r2SCAN run on InBSb2 (space group P-4m2), +2% uniaxial strain along [100], other dimensions held finished: mean distance to the nearest neighbour = 2.536 Å, shortest distance from B to its first shell of neighbours = 2.390 Å, longest distance from B to its first shell of neighbours = 2.422 Å
HISS run on Pd3WTi4 (space group P4/mmm) finished: density of states within about 0.2 eV of the Fermi level = 0.771 states/eV per atom
HSE06 run on beta-beryllia, +1% uniaxial strain along [001] finished: theoretical band gap = 9.03 eV [expt.: unstrained BeO (P63mc): band gap 10.4 eV]
r2SCAN run on K2AgOI (space group P4/mmm) finished: electron effective mass = 0.33 m_e
r2SCAN run on Au2GeSe2Te (space group Imm2) finished: lowest optical phonon at the zone centre (negative if imaginary) = -28.43 cm⁻¹
SG4 run on Mo7NbC4 (space group P3m1) finished: formation energy = -0.22 eV/atom
PBEsol run on Zr3Zn (space group Cmcm) finished: lowest optical phonon at the zone centre (negative if imaginary) = -64.87 cm⁻¹
optPBE-vdW run on ordered SrScIn0.75Ga0.25 (space group I4mm) finished: density of states within about 0.4 eV of the Fermi level = 0.810 states/eV per atom